DFT results

r2SCAN on HSE06 geometries predicts that Ga on Zn's site next to N on O's site in wurtzite ZnO (P63mc) (charge +1, spin 1/2, about Cs symmetry, nucleus: Zn with 3 O at 1.93 to 1.94 Å and 1 N at 2.15 Å, 2.15 Å from the atom with the most spin) (remark: the isotropic part lacks core polarization) has an isotropic hyperfine coupling constant of ⁶⁷Zn of -33.8 MHz and an axial hyperfine parameter b(⁶⁷Zn) (where A∥ = a + 2b) of 8.59 MHz.